Simulation summary

compound; space group; theory; result
monoclinic Ca2MgPbTe4; P2/m, No. 10; r2SCAN+rVV10; "effective mass of holes at an angle of 9° to [101] 0.52 m_e; mh* (∥ b) 1.3 m_e; effective mass of holes at an angle of 9° to [10−1] 5.6 m_e"
orthorhombic Ga3I4Rb; Cmmm, No. 65; r2SCAN+rVV10; calculated band gap 2.00 eV
C12H12Cl2CuN4O10; P-1; r2SCAN+rVV10; enthalpy of formation -0.22 eV atom⁻¹
monoclinic Al2Ga4Zn; P21/m, No. 11; DFT-r2SCAN; "imaginary part of the interband dielectric function at 3 eV 9.5; imaginary part of the interband dielectric function at 5 eV 2.0"
triclinic C9H16Cl2NO8Pr; P-1, No. 2; r2SCAN+rVV10; "ratio of bulk modulus to shear modulus 2.48; P-wave velocity VP 4.01 km/s; vt 2.05 km/s; mean sound velocity vm 2.30 km/s; Debye temperature 317 K; κph,min 0.97 W/(m·K)"
triclinic C5H7I3N2; P-1, No. 2; r2SCAN+rVV10; "mean atoms-in-molecules (AIM) basin volume for C 10.4 Å^3; mean atoms-in-molecules (AIM) basin volume for H 5.1 Å^3; mean atoms-in-molecules (AIM) basin volume for N 15.7 Å^3; mean atoms-in-molecules (AIM) basin volume for I 48.9 Å^3"
orthorhombic AgBr3Rb4; Cmmm, No. 65; r2SCAN+rVV10 shifted to the HSE06 gap; "na(589 nm) 1.93; refractive index along the b axis at 589 nm 1.92; c-axis refractive index at 589 nm 2.11"
cubic Ga4W; Im-3m, No. 229; DFT-r2SCAN; W–Ga nearest-neighbor distance 2.53 Å